PBEsol predicts that B1 MgS (-3% axial strain in the [110] direction) has a theoretical direct band gap of 3.639 eV.
HSE06@PBE gives NaCl-type KI a theoretical direct band gap of 4.943 eV. In experiments on KI (Fm-3m), the band gap is 6.32 eV (from Wannier series limit, n=1 and 2 lines, optical exciton series).